Compound; Space group; Method; Density [g/cm^3]; Energy above the lowest-energy combination of other phases [meV/atom]; Cohesive energy Ec [eV atom⁻¹]
monoclinic Bi₃SbS₆; #11; r2SCAN meta-GGA; 6.02; 2; 3.09